We ran r2SCAN meta-GGA on tetragonal Ag8As (space group I4/mmm, no. 139) and found that its modulus of rigidity (G) is 24 GPa and its modulus of elasticity is 68 GPa.